Calculated properties

lone niobium atom on a free-standing one-layer 1H-MoS<sub>2</sub> membrane with one missing S atom in the top face, at the transition state for passing through by r²SCAN+rVV10 → energy required to deform the sheet 7.66 eV
lone nickel adatom on suspended monolayer 1H-WS<sub>2</sub> with a tungsten monovacancy, at the transition state for passing through by r²SCAN+rVV10 → energy required to deform the sheet 0.43 eV
single Hf atom on freestanding pristine monolayer 1H-TaS<sub>2</sub>, at the transition state for passing through by rev-vdW-DF2 → energy required to deform the sheet 6.59 eV
one Ag atom on free-standing monolayer 1H-MoS2 with two neighbouring empty S columns, at the transition state for passing through by r²SCAN+rVV10 → energy required to deform the sheet 2.03 eV